First-principles data

| crystal | symmetry | case | method | remark | result |
|---|---|---|---|---|---|
| Sc₂KCl₆ | P-31m, trigonal | - | r²SCAN | - | density of states within about 0.2 eV of the Fermi energy 1.025 states/eV per atom |
| ordered Ca₂IrPtAl₀.₅Ga₀.₅ | C2, monoclinic | - | GGA-PBEsol | - | density of states within about 0.2 eV of the Fermi energy 0.448 states/eV per atom |
| NbCs₂Br₄I₂ | I4/mmm, tetragonal | - | vdW-DF-C09 | doubtful: a missing or small moment may come from starting with too little spin, or none | density of states within about 0.2 eV of the Fermi energy 1.181 states/eV per atom |
| GaRu₂U₂ | P4/mbm, tetragonal | - | r²SCAN | - | density of states within about 0.2 eV of the Fermi energy 1.391 states/eV per atom |
| Ag₅Si | P-62m, hexagonal | - | mBEEF | - | density of states within about 0.2 eV of the Fermi energy 0.335 states/eV per atom |
| Ni₂TaZn | P4/mmm, tetragonal | - | r²SCAN | - | density of states within about 0.2 eV of the Fermi energy 0.580 states/eV per atom; Fermi velocity averaged over the Fermi surface 4.315 10⁵ m/s; modulus of rigidity (Hill average) 72.99 GPa; E_VRH 194.3 GPa; elastic tensor component C11 265.2 GPa; elastic tensor component C12 154.0 GPa |
| VMn₂CoO₆ | P1, triclinic | with the lattice vectors of CoMn₂NbO₆ | r²SCAN | doubtful | density of states within about 0.2 eV of the Fermi energy 0.148 states/eV per atom; spin polarisation near the Fermi level -99.70 %; maximum site-projected spin moment 3.978 μB |
| Pd₃Pt₂Si₄ | P3m1, trigonal | - | HISS | - | density of states within about 0.2 eV of the Fermi energy 0.253 states/eV per atom |
| Pt₃TeS₃Se₂ | P3m1, trigonal | - | OFR2 | - | density of states within about 0.2 eV of the Fermi energy 0.172 states/eV per atom |
| PdPu | Pnma, orthorhombic | - | WC | - | density of states within about 0.2 eV of the Fermi energy 3.956 states/eV per atom; spin polarisation near the Fermi level 87.01 %; maximum site-projected spin moment 5.024 μB |
| Cu₄PdSr | P-6m2, hexagonal | (0001) in-plane biaxial strain of +1.5%, no out-of-plane cell relaxation | GGA-PBEsol | doubtful: the k-mesh, or the interpolation on it, may be too coarse | density of states within about 0.2 eV of the Fermi energy 0.298 states/eV per atom |
| ZrSc₂Cd | P4/mmm, tetragonal | - | r²SCAN | - | density of states within about 0.2 eV of the Fermi energy 0.951 states/eV per atom; Fermi velocity averaged over the Fermi surface 2.586 10⁵ m/s |
| Ga₅CuRu₄ | P4/mmm, tetragonal | - | AM05 | - | density of states within about 0.2 eV of the Fermi energy 0.634 states/eV per atom |
| PtNiTa₅Ti | Pmm2, orthorhombic | - | r²SCAN | - | density of states within about 0.2 eV of the Fermi energy 0.632 states/eV per atom |
| CrPdTe₄ | P2/m, monoclinic | - | HLE17 | - | density of states within about 0.2 eV of the Fermi energy 0.425 states/eV per atom; spin polarisation near the Fermi level 12.07 %; maximum site-projected spin moment 3.602 μB |
| Mn2PdIn | F-43m | - | GGA-PBEsol | - | density of states within about 0.2 eV of the Fermi energy 0.657 states/eV per atom; Fermi velocity averaged over the Fermi surface 3.430 10⁵ m/s; spin polarisation near the Fermi level -1.73 %; maximum site-projected spin moment 3.598 μB |